Al4AuCaGe2 (space group R-3m)
functional: DFT-r2SCAN
bulk modulus: 76 GPa